DFT results

| Formula | System | Theory | Remark | Result |
|---|---|---|---|---|
| monoclinic HfO2 | hafnium–oxygen divacancy (V(Hf)–V(O)), charge -3, spin 1/2, on the O site with 3 Hf at a mean 2.08 Å, about C1 symmetry, nucleus: O with 4 Hf at 2.10 to 2.27 Å, 2.1 Å from the atom with the most spin | r²SCAN on HSE06 geometries | in a test radical the isotropic part was over 25% off the all-electron value | isotropic ¹⁷O HFCC -8.09 MHz; A_dip(¹⁷O) (A∥ = A_iso + 2A_dip) -1.87 MHz |
| α-quartz SiO2 | F–H defect pair (F(i)–H(i)), charge -1, spin 1/2, about C1 symmetry, nucleus: O with 2 Si at 1.57 to 1.68 Å, 2.43 Å from the atom with the most spin | PBEsol on HSE06 geometries | this charge is never the stable one | isotropic ¹⁷O HFCC -4.64 MHz; A_dip(¹⁷O) (A∥ = A_iso + 2A_dip) -8.59 MHz; ¹⁷O CQ -4.97 MHz; net spin within the atom's Voronoi cell 0.049 electrons |